Relaxed structures from a DFT study of interstitial O near the interface of HfO2/SiO2 on Si(110)

They can include metastable forms and reference structures, such as a clean host or a free molecule. Learned potentials proposed many of the starting structures, and made any amorphous part.

A periodic cell (H8Hf68O261Si244, charge -2), relaxed in HSE06:
581
Lattice="10.8885 11.549 0 -10.8885 11.549 0 -0.6497 0.8591 35.8661" pbc="T T T"
Si 2.39 5.856 0.179
Si -4.149 8.011 0.235
Si -2.92 10.076 0.173
Si 2.377 17.466 0.191
Si -2.877 6.018 0.318
Si 1.163 7.907 0.313
Si 6.703 8 0.29
Si 2.605 9.813 0.295
Si -8.355 9.912 0.261
Si -4.066 15.497 0.313
Si -2.87 17.582 0.279
Si 7.893 10.066 0.373
Si -4.324 11.951 0.45
Si -2.671 13.583 0.393
Si 6.756 15.539 0.409
Si 1.156 19.525 0.373
Si -8.308 13.705 0.529
Si 2.558 13.704 0.47
Si 1.105 15.534 0.539
Si 1.103 3.954 0.58
Si 1.3 11.727 0.589
Si -9.674 11.806 0.594
Si 6.488 11.955 0.572
Si 8.096 13.625 0.579
Si 3.947 5.959 2.075
Si 3.927 17.551 2.084
Si -5.56 7.94 2.163
Si 5.319 7.907 2.218
Si -6.968 9.836 2.205
Si -1.534 9.891 2.183
Si -1.553 6.003 2.3
Si -0.166 7.935 2.278
Si 3.902 9.785 2.28
Si -5.487 15.619 2.253
Si 5.326 15.634 2.304
Si -1.551 17.546 2.279
Si -0.175 19.49 2.33
Si -1.573 21.419 2.302
Si -5.639 11.775 2.357
Si 5.163 11.766 2.437
Si -1.425 13.647 2.374
Si -6.914 13.734 2.391
Si 3.905 13.738 2.389
Si -0.194 15.623 2.446
Si -0.141 0.19 2.477
Si -1.457 2.121 2.467
Si -0.201 4.078 2.478
Si -0.073 11.732 2.467
Si 2.607 5.993 4.107
Si -4.26 7.92 4.147
Si -2.867 9.826 4.149
Si 2.596 17.558 4.116
Si -2.888 6.011 4.222
Si 1.195 7.897 4.202
Si 6.628 7.894 4.187
Si -8.3 9.817 4.184
Si 2.57 9.799 4.231
Si 7.985 9.823 4.236
Si -4.224 11.746 4.224
Si -2.877 13.676 4.225
Si -4.209 15.625 4.222
Si 6.647 15.639 4.245
Si -2.868 17.553 4.22
Si 1.202 19.465 4.229
Si 1.223 4.098 4.316
Si -9.63 11.749 4.308
Si 1.254 11.743 4.338
Si 6.631 11.749 4.268
Si -8.324 13.716 4.27
Si 2.538 13.72 4.286
Si 7.97 13.686 4.289
Si 1.21 15.656 4.305
Si -1.526 5.993 6.141
Si 3.921 5.982 6.092
Si -5.6 7.907 6.083
Si -0.144 7.896 6.14
Si 5.284 7.895 6.112
Si -6.944 9.828 6.119
Si -1.523 9.815 6.109
Si 3.939 9.817 6.149
Si -5.593 11.757 6.129
Si -5.591 15.617 6.127
Si -1.517 17.547 6.144
Si 3.918 17.545 6.094
Si -0.161 0.204 6.162
Si -1.52 2.139 6.19
Si -0.159 4.074 6.223
Si -0.166 11.748 6.174
Si 5.274 11.758 6.169
Si -6.942 13.692 6.16
Si -1.513 13.688 6.162
Si 3.933 13.698 6.167
Si -0.157 15.627 6.219
Si 5.282 15.625 6.15
Si -0.141 19.459 6.163
Si -1.526 21.372 6.156
Si -2.898 5.989 8.041
Si -4.275 7.896 8.017
Si 6.615 7.894 8.039
Si -2.907 9.812 8.035
Si 1.228 11.748 8.037
Si -9.658 11.752 8.031
Si -4.247 11.759 8.049
Si -2.893 17.54 8.044
Si 1.213 4.054 8.142
Si 2.583 5.968 8.062
Si 1.231 7.906 8.053
Si -8.298 9.834 8.058
Si 2.584 9.826 8.076
Si 7.977 9.817 8.073
Si 6.633 11.759 8.08
Si -8.308 13.687 8.075
Si -2.881 13.688 8.091
Si 2.573 13.687 8.078
Si 8.002 13.685 8.115
Si -4.246 15.608 8.057
Si 1.215 15.608 8.139
Si 6.639 15.607 8.068
Si 2.582 17.525 8.064
Si 1.234 19.464 8.069
Si -1.473 5.998 9.9
Si -5.639 7.892 9.939
Si -0.192 11.731 9.867
Si -1.468 17.551 9.904
Si -0.187 23.281 9.868
Si -1.483 2.124 10.018
Si 3.914 5.934 10.029
Si -0.137 7.918 9.956
Si 5.247 7.888 9.956
Si -6.974 9.832 10.022
Si -1.535 9.817 9.954
Si 3.909 9.827 10.037
Si -5.615 11.756 9.961
Si 5.265 11.755 9.989
Si -6.992 13.688 10.023
Si -1.482 13.677 10.006
Si 3.892 13.689 10.023
Si -5.579 15.581 9.999
Si 5.305 15.58 10.005
Si 3.917 17.486 10.027
Si -0.134 19.473 9.973
Si -1.535 21.37 9.98
Si -0.16 4.073 10.07
Si -0.157 15.625 10.067
Si 1.119 11.731 11.748
Si -2.808 5.999 11.781
Si -4.186 7.883 11.763
Si 6.703 7.876 11.779
Si -9.766 11.73 11.754
Si -4.216 11.768 11.833
Si 2.364 13.716 11.844
Si -4.032 15.575 11.795
Si 6.855 15.569 11.797
Si -2.797 17.549 11.791
Si 1.237 7.863 11.866
Si -2.849 9.824 11.921
Si 8.027 9.824 11.937
Si 6.662 11.768 11.865
Si -8.52 13.716 11.851
Si 1.248 19.417 11.878
Si 2.543 5.938 11.985
Si -8.365 9.845 11.96
Si 2.513 9.839 11.965
Si -2.783 13.608 11.969
Si 8.105 13.603 11.976
Si 2.546 17.489 11.981
Si 1.028 4.068 12.124
Si 1.028 15.618 12.123
Si 5.37 15.646 13.517
Si -5.514 15.651 13.52
Si -5.73 11.982 13.585
Si 5.141 11.974 13.615
Si -7.045 13.892 13.592
Si 3.834 13.889 13.586
Si -5.504 8.009 13.662
Si 5.383 7.999 13.676
Si -6.788 9.923 13.734
Si 4.088 9.908 13.736
Si -0.136 11.716 13.693
Si -0.139 23.244 13.699
Si -1.622 5.985 13.783
Si 4.07 6.001 13.797
Si -0.092 7.769 13.768
Si -1.399 9.688 13.832
Si -1.605 17.54 13.793
Si 4.076 17.553 13.789
Si -0.077 19.33 13.782
Si -1.411 21.223 13.835
Si -1.669 1.886 14.1
Si -0.459 3.983 14.136
Si -1.679 13.442 14.106
Si -0.455 15.532 14.14
O -9.667 11.824 14.668
O 1.23 11.886 14.654
H -4.994 12.232 14.824
H -2.612 6.198 14.874
O -4.528 8.347 14.933
H 5.839 12.22 14.877
H -2.596 17.75 14.885
O 6.347 8.323 14.961
O -7.582 14.328 15.118
O 3.285 14.338 15.104
O 0.821 7.753 15.165
O -5.249 15.505 15.184
O 5.628 15.501 15.181
O 0.82 19.363 15.186
O 3.516 5.466 15.284
O -2.148 9.341 15.262
O 3.513 17.025 15.274
O -2.14 20.843 15.268
O -7.02 9.706 15.358
O 3.824 9.663 15.351
O -2.644 13.023 15.398
O 8.241 13.009 15.376
O 0.218 4.223 15.641
O 0.226 15.768 15.644
Si -6.768 15.575 15.847
Si 4.105 15.579 15.834
Si -3.624 9.236 15.929
Si 7.275 9.204 15.943
O -4.043 10.799 16.103
O 6.866 10.77 16.093
Si -9.641 11.525 16.246
Si 1.252 11.513 16.215
O 0.44 10.12 16.288
O 0.418 21.697 16.413
Si 0.904 8.593 16.533
Si -3.267 12.133 16.636
Si 7.636 12.112 16.617
Si 0.914 20.164 16.579
Si -7.442 9.9 16.886
Si 3.423 9.865 16.883
O -8.19 11.337 16.911
O 2.69 11.313 16.906
O 0.489 12.639 17.015
O -10.353 12.717 16.997
Si -0.168 4.495 17.18
O 2.387 8.642 17.172
Si -0.154 16.019 17.188
O 2.42 20.217 17.162
O -1.535 5.36 17.32
O -3.725 8.491 17.334
O 7.189 8.468 17.355
O -6.823 15.459 17.429
O 4.04 15.454 17.414
O -1.509 16.897 17.358
O 6.552 12.942 17.504
O -4.336 12.974 17.538
O -0.099 8.047 17.642
O -2.097 11.637 17.636
O 8.824 11.636 17.603
O -0.034 19.544 17.695
O -0.477 3.158 18.02
O 1.007 5.276 17.962
O -0.485 14.668 17.999
O 1.033 16.768 17.985
O -6.372 9.913 18.093
O 4.509 9.866 18.072
Si 0.498 1.942 18.394
Si 0.468 13.441 18.392
O -3.874 5.904 18.596
Si -2.288 5.76 18.673
Si -2.242 17.279 18.727
O -3.828 17.427 18.665
O 1.927 13.82 18.982
O -8.945 13.895 19.003
O -1.929 7.33 19.124
Si 6.535 13.342 19.087
Si -4.364 13.354 19.126
Hf -4.075 7.933 19.175
Si -0.434 8.001 19.2
O -1.889 18.854 19.168
Hf -4.006 19.483 19.21
O 7.289 14.73 19.288
Hf 3.656 15.227 19.34
Si -0.39 19.524 19.255
O -3.568 14.712 19.369
Hf -7.218 15.274 19.362
Hf -1.787 11.117 19.502
Hf 9.173 11.113 19.466
O -0.069 1.002 19.615
Si 1.228 5.546 19.569
O -6.149 7.897 19.647
Si -6.683 9.471 19.65
Si 4.26 9.465 19.648
O -0.123 12.541 19.636
Si 1.23 17.036 19.595
O 4.801 7.887 19.681
O 5.025 13.573 19.724
O 2.811 5.545 19.779
O -3.197 9.624 19.845
O 7.781 9.622 19.846
O -5.866 13.608 19.762
O 2.811 17.071 19.817
O 0.585 7.005 19.941
O 7.322 12.173 19.933
O -0.539 9.424 19.957
O -3.627 12.154 19.977
O 0.581 18.477 19.993
O -0.467 20.972 19.96
O -1.94 5.008 20.058
O -8.166 9.81 20.121
O 2.782 9.795 20.148
O -1.876 16.506 20.098
O 0.571 15.838 20.446
O 0.522 4.423 20.47
O 4.998 16.328 20.462
O -5.857 16.355 20.524
Hf -3.924 4.552 20.688
O -5.665 10.105 20.729
O 5.326 10.124 20.652
Hf -3.88 16.098 20.76
O -4.226 6.723 20.987
O -4.134 18.278 21.037
Hf -9.257 12.986 21.074
Hf 1.601 12.974 21.061
O 3.012 14.445 21.105
O -7.874 14.491 21.13
Hf 4.452 18.17 21.43
Hf 4.549 6.662 21.476
O -1.874 11.251 21.541
O 9.087 11.292 21.489
Hf -3.993 10.737 21.601
Hf 6.979 10.778 21.573
O -7.689 12.024 21.806
O 3.159 12 21.804
Hf -0.815 4.854 21.922
Hf -0.771 16.076 21.929
O 3.12 7.965 22.03
O -10.143 11.183 21.972
O 0.708 11.158 21.987
Hf 4.599 13.607 21.984
Hf -6.297 13.655 22.015
O 6.371 14.615 22.016
O 3.063 19.498 22
O -1.357 7.327 22.12
O -4.493 14.613 22.099
O -1.296 19.063 22.142
Hf -0.913 9.371 22.239
Hf -8.394 9.981 22.151
Hf 2.504 9.983 22.16
Hf -0.856 21.036 22.273
O -2.902 5.04 22.509
O -3.113 9.149 22.519
O -2.753 16.579 22.515
O 5.666 11.949 22.585
O -5.215 11.996 22.646
O -3.079 20.771 22.575
O -1.355 3.08 22.744
O -1.505 14.338 22.726
O 1.039 2.128 22.812
O 3.444 5.588 22.809
Hf -3.225 7.105 22.831
O 0.953 13.695 22.767
O 3.389 17.098 22.8
Hf -3.075 18.668 22.839
O 0.946 8.758 22.927
O 0.495 17.066 22.939
O 0.608 5.557 22.984
O 0.973 20.353 22.989
O -5.316 7.391 23.098
O 5.657 7.381 23.131
Hf -0.784 0.957 23.233
Hf -0.771 12.364 23.238
Hf 1.817 6.988 23.47
Hf 1.743 18.503 23.467
O 8.201 12.696 23.624
O 3.858 9.973 23.727
O 3.763 14.408 23.678
O -7.138 14.457 23.73
Hf 7.593 14.595 23.697
O -7.105 9.993 23.768
Hf -3.337 14.393 23.82
O -1.158 10.402 23.885
O -1.128 22.126 23.907
O -2.65 12.465 23.997
O -4.924 16.189 24.474
Hf 3.973 16.309 24.544
O 5.946 16.26 24.464
Hf 4.909 8.475 24.647
Hf -5.951 11.629 24.594
Hf 5.109 11.649 24.565
Hf -6.876 16.402 24.562
Hf -6.036 8.445 24.664
O 6.363 10.045 24.666
O -4.617 10.093 24.677
O 6.099 13.425 24.717
Hf 1.944 13.719 24.713
Hf -9.002 13.879 24.733
O -2.611 6.745 24.767
O -4.858 13.37 24.843
O -2.529 18.191 24.79
O 3.327 18.619 24.824
O 3.346 7.11 24.855
O 0.126 1.261 25.015
O 0.233 12.562 24.952
O 3.248 12.206 25.13
O -7.803 12.337 25.237
O 2.015 15.724 25.192
O 2.085 4.305 25.282
O 0.71 18.323 25.307
O 0.679 6.83 25.354
Hf 8.324 10.297 25.519
Hf -2.602 10.596 25.518
O -2.97 3.573 25.655
O -2.973 15.041 25.697
O -1.111 20.576 25.931
O -5.059 18.608 26.003
Hf -3.813 5.463 26.086
O -5.113 7.072 26.058
Hf -1.115 7.326 26.114
O -1.261 9.198 26.072
Hf -3.773 16.995 26.052
Hf -1.059 18.675 26.23
O 8.857 11.93 26.388
O -6.537 9.172 26.596
O 4.559 9.244 26.627
O 5.391 11.812 26.643
O -1.861 12.036 26.559
O 3.874 5.429 26.687
O -5.747 11.769 26.651
O 1.684 13.418 26.726
Hf 6.408 13.957 26.669
O 3.783 16.873 26.664
Hf 1.731 5.72 26.821
Hf -4.506 13.898 26.79
O 4.379 14.182 26.808
Hf 1.648 17.063 26.751
O -9.313 13.631 26.878
Hf -11.041 12.118 27.024
Hf 0.049 12.108 27.091
O 7.404 9.687 27.174
O -3.604 9.992 27.169
O -2.331 6.169 27.339
O 1.768 10.799 27.343
Hf 3.353 12.327 27.283
O -6.525 14.104 27.256
O -9.261 10.889 27.356
Hf -7.707 12.347 27.401
O -4.706 15.813 27.436
O 6.118 15.865 27.42
O -0.201 16.857 27.359
O -2.547 17.812 27.436
Hf -6.623 7.227 27.468
Hf 4.461 7.356 27.497
O 0.12 4.698 27.56
O 2.458 7.563 27.626
O 2.238 19 27.597
Hf -5.33 10.131 27.906
O -0.102 7.405 27.96
Hf 5.762 10.203 27.985
O -0.429 19.255 28.187
Hf 1.113 9.064 28.291
Hf 1 20.612 28.262
O -0.5 1.831 28.426
Hf 4.172 15.529 28.378
Hf -6.531 15.766 28.443
O 2.162 15.901 28.427
O 2.417 4.577 28.489
O -4.033 13.189 28.524
O 6.622 13.415 28.539
O -0.608 22.068 28.482
O -0.427 10.5 28.568
O -0.138 13.381 28.581
Hf 1.001 3.069 28.682
O -5.621 8.381 28.871
O 3.111 13.622 28.901
Hf -1.139 5.702 28.979
O 5.327 8.513 29
O 4.213 11.339 28.981
O -6.669 11.401 29.016
Hf -1.272 17.441 29.071
O 4.603 17.5 29.062
O -6.018 17.629 29.07
O -8.315 13.371 29.267
O 7.872 11.428 29.448
Hf 1.21 14.325 29.527
O -2.656 4.657 29.724
O -2.648 11.494 29.802
O -2.822 16.394 29.82
Si -1.585 22.269 29.764
Si 7.151 12.817 29.928
Si -1.261 10.712 29.966
Si -3.555 12.793 30.009
O 0.16 4.36 30.129
O 1.703 8.974 30.105
O 0.07 16.153 30.144
O 1.709 20.577 30.055
O -6.283 14.855 30.342
O -1.723 9.258 30.413
O 4.551 14.899 30.387
O -2.048 20.873 30.352
O -1.194 6.807 30.613
Hf -5.603 7.145 30.587
Hf 3.945 12.574 30.595
Hf -6.813 12.692 30.564
O 8.254 13.767 30.615
Hf 5.261 7.256 30.702
O -2.681 13.948 30.699
O 1.825 12.801 30.814
O -1.281 18.489 30.777
O -0.705 23.091 30.841
O -4.883 12.467 30.873
O 5.929 12.499 30.897
O -3.727 7.563 30.959
O -0.277 11.414 31.007
Si -2.773 3.77 31.056
Si -2.889 15.486 31.134
Si -2.177 7.939 31.189
O -6.902 8.414 31.304
O -3.817 19.153 31.29
Si -2.274 19.617 31.315
Si 2.4 20.086 31.442
O 3.912 8.428 31.451
Si 2.319 8.548 31.549
O 0.226 14.213 31.524
O 0.355 2.319 31.624
Si 0.001 3.907 31.691
Si -5.852 15.649 31.74
Si 5.131 15.618 31.735
Si -0.168 15.772 31.726
O -6.279 17.175 31.716
O 4.798 17.175 31.797
O 6.74 15.494 31.862
O 1.799 18.649 31.888
O 1.713 7.098 31.952
Si 0.312 12.581 31.975
O -4.262 15.582 31.968
O -1.547 4.101 32.095
O -7.648 11.843 32.123
Si -11.223 12.463 32.089
O -1.697 15.909 32.177
O 3.691 11.514 32.283
O 1.06 4.665 32.65
O 1.904 9.592 32.702
O 0.934 16.385 32.73
O 2.037 21.083 32.651
O -1.99 8.27 32.77
O -6.585 14.692 32.844
O -1.956 20.127 32.828
O -1.158 12.743 32.898
O 4.422 14.699 32.889
O -10.126 11.739 33.011
O 9.224 12.723 32.965
Si -8.668 11.066 33.102
Si 1.245 6.195 33.184
Si 2.489 11.026 33.212
O 1.257 12.08 33.211
Si 1.256 17.908 33.197
O -0.217 6.599 33.707
O -0.168 18.442 33.698
Si -1.344 7.665 34.089
Si -1.348 19.426 34.122
Si -1.758 12.665 34.358
O 2.242 6.387 34.476
Si 8.961 12.745 34.542
Si -6.567 14.635 34.463
Si 4.354 14.658 34.493
O 2.256 18.067 34.484
O -8.231 11.015 34.679
O -2.734 11.367 34.677
O 2.874 10.804 34.797
O -2.561 14.028 34.843
O -2.471 6.871 34.934
H -5.717 8.791 34.926
O -2.471 18.547 34.887
O -0.648 8.822 34.995
H 5.144 8.831 34.974
O 8.181 11.38 34.958
O -5.861 13.268 34.982
O 8.16 14.082 34.999
O -8.091 14.641 34.992
O 2.81 14.689 34.965
O -5.775 15.969 34.962
O 5.116 16 35.017
O 5.015 13.291 35.076
O -0.696 20.534 35.107
O -0.484 1.28 35.229
H -0.484 4.612 35.308
H -0.497 16.254 35.269
O -0.542 12.525 35.38
